Computed values

compound, symmetry, case, functional, mean outward shift of the defect site's first shell of neighbours [Å], largest shift of a host atom [Å]
ZrSiS, P4/nmm, "neutral Si vacancy, under -2.4% of biaxial strain in the (001) plane, 24-atom cell", DFT (PBEsol), -0.074, 0.074
beta-N4Si3, -, "neutral V_{N} defect (site 1 of 2), 28 atoms/cell", DFT (PBE), -0.096, 0.191